Nb2V3W3 (space group Cmmm, No. 65) | MACE-MPA-0 (machine-learned potential) | volume: 15.7 Å³ per atom
MnCoGa (space group I4mm, No. 107), (110) facet, t_film = 4.2 Å | r2SCAN | surface energy: 1.54 J/m²